Calculated properties

aqueous half-reaction [MnF(H2O)5]²⁺ + e⁻ ⇌ [MnF(H2O)5]⁺
functional: ωB97M-V/SMD//B3LYP-D4 with no outer waters and a literature proton hydration energy
remark: this method missed its lab check; the method's mean absolute error on like measurements is 0.49 V
E⁰ vs. standard hydrogen electrode: 1.73 V

beta-Si3N4, complex of a N vacancy defect and a Si-on-N antisite, charge -1, spin 1/2, on the N site with 3 Si at a mean 1.74 Å and the N site with 3 Si at a mean 1.74 Å, about C1 symmetry, nucleus: Si with 3 N at 1.75 to 1.77 Å, with the most spin
functional: PBEsol on HSE06 geometries
remark: this charge is never the stable one
net unpaired spin inside the atomic Voronoi polyhedron: 0.342 electrons

free pair of neutral hydrogen and zirconium atoms, lowest electronic state obtained, classical binary collision, repulsive part of the potential only, energy in the centre-of-mass frame
functional: scalar-relativistic Hartree-Fock
remark: not checked against measurements
momentum transfer cross-section σmt at a collision energy of 100 eV: 1.12 Å²
momentum transfer cross-section σmt at a collision energy of 300 eV: 0.504 Å²
momentum transfer cross-section σmt at a collision energy of 1000 eV: 0.165 Å²
momentum transfer cross-section σmt at a collision energy of 3000 eV: 0.0519 Å²

GeH2 adsorbate on a hydroxylated α-Al2O3(0001) surface with a bridging OH coverage of 15.3 per nm², molecularly adsorbed at 0.73 per nm²
functional: r²SCAN+rVV10
d_min(Ge_ads-O_surf): 2.06 angstrom
largest-magnitude change in Ge-H bond length on adsorption (signed): 0.019 angstrom

Au5 Ca1 (space group F-43m), after r2SCAN structural relaxation
functional: r²SCAN + Boltzmann transport with a constant mean free path
remark: not checked against measurements
relative resistivity change in a transverse magnetic field (orbital effect, averaged over three axes, B times mean free path of 100 T nm): 1.9 %
relative resistivity change in a transverse magnetic field (orbital effect, averaged over three axes, B times mean free path of 1000 T nm): 44 %
ordinary (orbital) longitudinal magnetoresistance averaged over three axes at a field–mean-free-path product of 100 T nm: 1.3 %
ordinary (orbital) longitudinal magnetoresistance averaged over three axes at a field–mean-free-path product of 1000 T nm: 29 %

delta-Ni2Al3
functional: r²SCAN
remark: not checked against measurements
(ħω_p,a)²: 33.1 eV²
ħ²ω_p² (Drude, E ∥ c): 20.0 eV²

α-AlF3(01-12) with one added AlF3 unit, reaction Al* + 3 F* + Zn(C2H5)2(g) → AlF2(C2H5)(g) + ZnF(C2H5)(g) at the added Al atom (originally bonded to 5 F), 1.92 nm² cell
functional: HSE06-D3(BJ)//r²SCAN+rVV10
remark: r2SCAN+rVV10 missed its lab check on which materials etch
overall reaction energy, normalised to the number of atoms removed: 3.71 eV

gas-phase reaction SiCl3(acac) → SiCl3 + acac, acac: acetylacetonato
functional: a collision-limit estimate on r²SCAN-D4//PBE0-D3(BJ)
remark: not checked against measurements
maximum possible log10 k∞ at 200 °C, k∞ in s⁻¹: -21.3
maximum possible log10 k∞ at 300 °C, k∞ in s⁻¹: -13.9
maximum possible log10 k∞ at 400 °C, k∞ in s⁻¹: -8.8

gas-phase dissociation HfCl3(OEt) → HfCl3 + OEt
functional: B2GP-PLYP-D3(BJ)//ωB97X-D3(BJ)
remark: not checked against measurements; a structure keeps a stray imaginary mode
bond dissociation energy at 0 K: 5.50 eV

perovskite polymorph of LaYO3, space group Pnma, unstressed, pseudo-cubic axes ordered a ≤ b ≤ c, fixed-strain monodomain response at 0 K
functional: DFT-LDA
lowest principal static k-value: 28.0
intermediate principal static relative permittivity: 31.0
static relative permittivity εr (maximum principal value): 56.2

the reaction CH3N* → CH2N* + H* on N-terminated ε-TaN(10-11)
functional: r²SCAN+rVV10//rev-vdW-DF2
remark: the same calculation in rev-vdW-DF2 missed its lab check
forward barrier Ea,fwd, referenced to the adsorbed reactant: 0.90 eV

OH-terminated 4H-SiC(0001) (one OH per surface Si atom), N atom (in C6H18HfN3; bonded to 2 C and Hf; accepting an H bond from O; one of 3 alike) of the adsorbed product of the step O-H* + Hf(NMe2)4 → O-Hf(NMe2)3* + HNMe2, at a coverage of 1.02/nm²
functional: PBEsol ΔSCF on r²SCAN+rVV10 geometries
remark: not checked against measurements; an idealized termination; the product may have lower forms
N 1s binding energy shift relative to N bonded to 2 C and one Hf in gas-phase TDMAH: -0.66 eV

the gas-phase dissociative ionization e⁻ + WH5 → WH4 + H⁺ + 2 e⁻
functional: B2GP-PLYP-D3(BJ)//ωB97X-D3(BJ)
remark: not checked against measurements
thermochemical threshold Eth(0 K): 15.87 eV

the gas-phase dissociative ionization e⁻ + Zn(iPr)2 → Zn(iPr) + iPr⁺ + 2 e⁻
functional: B2GP-PLYP-D3(BJ)//ωB97X-D3(BJ)
remark: not checked against measurements
thermochemical threshold Eth(0 K): 9.80 eV

Al1 C1 Ti2 (space group P6_3/mmc), B_i diffusion, along the fastest axis, parallel to the (001) plane, B2H6 and H2 partial pressures of 1 bar each, dilute-solution approximation, compound formation neglected
functional: r²SCAN+rVV10 + harmonic transition-state theory on rescaled r²SCAN geometries and vibrations
remark: not checked against measurements; beyond the dilute limit, so only a formal value
log10 P (permeability in atoms/m/s, T = 100 °C): 12.8
log10 P (permeability in atoms/m/s, T = 400 °C): 19.6
log10 P (permeability in atoms/m/s, T = 800 °C): 22.9

amorphous In-Ga oxide (In:Ga = 1:5), H atom (neighbours Ga at 1.69 Å (which has 4 O), In at 1.98 Å (5 O); nearest O at 2.54 and 2.57 Å) at an O vacancy holding one H (charge +1; as H on metal; the missing O was bonded to 1 In and 3 Ga; nearest metals Ga at 2.0 Å, In at 2.3 Å, Ga at 2.4 Å, Ga at 2.9 Å and In at 3.6 Å)
functional: LAK on r²SCAN geometries
remark: such values missed their lab check, which had only other elements; a learned potential made the glass
²H QCC (C_Q): 0.081 MHz
asymmetry parameter η of the electric field gradient tensor: 0.03